Computed values

[rev-vdW-DF2] SiBr* → Br* + Si* on Si-precovered Mo(110) (14.3 Si atoms/nm²), cell cross-section 1.12 nm^2 (remark: this method missed its lab check on clean surfaces' barriers; the surface itself rearranges; the layer rearranges into a higher form than its reference, and a lower one may exist; a lower path, on which other bonds change too, may exist): E_a,rev (from separately adsorbed products) = 0.84 eV
[r2SCAN+rVV10//rev-vdW-DF2] SiH3Cl adsorbate on Si-terminated RhSi(011) with the MnP structure (lattice axes b < a < c) (remark: the same calculation in rev-vdW-DF2 missed its lab check; some starts fell apart, so it may be short-lived): adsorption energy, with more negative values meaning stronger binding = -0.69 eV, formation energy w.r.t. SiH4(g) + HCl(g) + H2(g) = -1.48 eV
[r2SCAN+rVV10] zb-Al0.67Sc0.33N supercell whose cation sublattice is 2.08% magnesium and whose anion sublattice is 2.08% oxygen, zero pressure, one Al31Sc16MgN47O SQS (remark: not checked against measurements): a-axis lattice parameter = 4.535 angstrom
[ωB97M-V//PBE0-D3(BJ)] gas-phase reaction Si(NMe2)3(dmae) → Si(NMe2)3 + dmae, dmae: 2-dimethylaminoethoxo (remark: not checked against measurements): enthalpy of bond dissociation at 298 K = 510.4 kJ/mol, Gibbs free energy of reaction at 298 K and 1 bar = 443 kJ/mol, Gibbs free energy of reaction at 500 K and 1 bar = 395 kJ/mol, Gibbs free energy of reaction at 700 K and 1 bar = 347 kJ/mol
[ωB97M(2)//PBE0-D3(BJ)] gaseous Ni(Me-amd)2, Me-amd: N,N'-dimethylacetamidinate: energy of the triplet relative to the singlet = 82.0 kJ/mol
[DD-r2SCAN] beta-Si3N4 in P63/m, Si on N's site next to a vacancy of N, on the N site with 3 Si neighbours at a mean 1.74 Å and the N site with 3 Si neighbours at a mean 1.74 Å, net spin 1 μB at charge -1 and 0 μB at charge -2 (remark: one charge is never the lowest (negative U)): configuration-coordinate difference ΔQ between the q = -1 and q = -2 equilibrium geometries = 1.81 amu^½ Å, largest single-atom relaxation between charge states -1 and -2 = 0.18 angstrom
[HISS] Ga dangling-bond centre with two As and one O neighbours near the interface of Al2O3 and cation-terminated In0.5Ga0.5As(001), 0.4 Å into the In0.5Ga0.5As from interface 1, the upper cation-terminated (001) face of In0.5Ga0.5As against Al2O3, Fermi level at the VBM of In0.5Ga0.5As, against H2 molecules (remark: one site in one model; not checked against measurements): ΔE_f (q = +1) from the H-terminated site = -0.10 eV, ΔE_f (q = 0) from the H-terminated site = 0.91 eV, ΔE_f (q = -1) from the H-terminated site = 2.08 eV
[r2SCAN+rVV10] P42/nmc tetragonal Hf0.5Zr0.5O2, Al on 6.25% of cation sites, compensating O vacancies on 1.56% of O sites, epitaxial constraint: polar phase (111), biaxial strain -3%, orientation of lowest energy for this phase, 1 SQS, Hf15Zr15Al2O63 (remark: the tetragonal cell is distorted, and is tetragonal only on average): effective CN of O = 3.1, mean bond length around O = 2.104 angstrom
[ωB97M-V/SMD//B3LYP-D4] the aqueous cleavage of the Si-Si bond of Si(OH)3-SiH3 (a cluster model of silicon) by OH⁻, 2 further explicit waters, etchant at 1 mol/L, associative path (remark: this method missed its lab check): Gibbs energy change ΔG for forming the prereaction complex from the separated reactants at 25 °C = -25.1 kJ/mol, free energy of TS1 (Si–O formation with H transfer) relative to the isolated reactants at 25 °C = 20.7 kJ/mol, Gibbs free energy of the first intermediate (adduct) relative to the separated reactants at 25 °C = 0.8 kJ/mol, G(TS2) − G(separated reactants) for the Si–Si bond-breaking step at 25 °C = 1.6 kJ/mol, relative free energy of the bond-cleaved second intermediate bearing a new group on its center (25 °C, sum of isolated reactants set to zero) = -35.4 kJ/mol, free energy of the H-transfer transition state TS3 relative to the isolated reactants at 25 °C = -30.1 kJ/mol
[B2GP-PLYP-D3(BJ)//ωB97X-D3(BJ)] gas-phase dissociative ionization e⁻ + BF3(NHMe2) → BF3 + HNMe2⁺ + 2 e⁻ (remark: not checked against measurements): thermochemical threshold E_th(0 K) = 9.34 eV
[HSE06 on r2SCAN+rVV10 geometries] layered hexagonal Al0.75Sc0.25N doped with 8.33 cat% Ga, held flat, -3% biaxial strain relative to the wurtzite phase's (0001) plane, one Al32Sc12Ga4N48 SQS cell (remark: not checked against measurements): top of the valence band relative to that in the wurtzite film after aligning at the anion sites = 1.45 eV, anion-aligned CBM shift from the wurtzite film = -0.29 eV
[DFT (PBEsol)] SiO2(101) (α-cristobalite, 4.9 NH2/nm²), band of the Si-N stretch of NH2 bonded to Hf and Si (mixed with the motion of the slab's own bonds; 2 modes per cell) at the reacting site after the step N-H* + HfCl4 → N-HfCl3* + HCl, supercell cross-section 1.6 nm² (remark: one of several forms of this termination; the product may have lower forms): mean bond distance of the stretching bonds = 1.748 angstrom
[LAK on r2SCAN geometries] amorphous form of InGaZnO4, Zn atom (bonded to 4 O at 1.92 to 2.08 Å), defect-free quenched configuration #7 (remark: such values missed their lab check; a learned potential made the glass): ⁶⁷Zn quadrupolar coupling constant C_Q = 18.0 MHz
[HSE06 hybrid DFT] zinc-blende InP in F-43m, no. 216, P_{i} center, charge +2, spin 1/2, about C3v symmetry, nucleus: P with 3 P at 2.34 Å and 3 In at 2.91 Å, part of the defect and with the most spin (remark: this charge is never the stable one; the isotropic part lacks core polarization): ³¹P principal hyperfine coupling constant (smallest in magnitude) = 311 MHz, ³¹P principal hyperfine coupling constant (intermediate in magnitude) = 311 MHz, strongest principal phosphorus-31 hyperfine coupling = 860 MHz
[scalar-relativistic r2SCAN] an isolated pair of neutral Ga and Pd atoms, lowest electronic state found, spin-unrestricted: expectation value of S² at a separation of 1.3 Å = 0.76, expectation value of S² at a separation of 1.4 Å = 0.76, expectation value of S² at a separation of 1.5 Å = 0.76, expectation value of S² at a separation of 1.6 Å = 0.76, expectation value of S² at a separation of 1.8 Å = 0.76, expectation value of S² at a separation of 2 Å = 0.76
[transition-state theory on PBEsol with r2SCAN+rVV10's prefactor] Ti_1 on Cu(110) (remark: the same calculation in r2SCAN+rVV10 missed its lab check on barriers; the adatom is metastable, as it's lower once it enters or rearranges the surface): per-path rate constant for hopping in the lowest-barrier direction at 25 °C = 1.2e+10 s⁻¹, per-path rate constant for hopping in the lowest-barrier direction at 100 °C = 3.7e+10 s⁻¹, per-path rate constant for hopping in the lowest-barrier direction at 250 °C = 1.3e+11 s⁻¹